Simulation summary

DFT-PBEsol run on cobalt nickel germanide CoNiGe [Pmc2₁, no. 26], (100) slab, 9.4 Å thick layer finished: calculated VBM–CBM gap = 0.0 eV
GW (G0W0 from PBE) run on Ag₂HgSiS₄ [Pmn2₁, no. 31] finished: calculated VBM–CBM gap = 1.4 eV
DFT-PBEsol run on Ir₈Cu intermetallic [I4/mmm, no. 139], (100) slab, 4.0 Å thick layer finished: calculated VBM–CBM gap = 0.0 eV
LDA (VWN) run on ZnGaNO [Pmc21] finished: calculated VBM–CBM gap = 1.2 eV